Calculated properties

Task: estimate the B3LYP-D4/C-PCM with no outer waters result for the aqueous [Fe(OH)2(H2O)3] complex (distorted trigonal bipyramidal, quintet).
Answer: d(Fe–OH) 1.947 Å, d_min(Fe–OH2) 2.182 Å and length of the longest iron–water bond 2.299 Å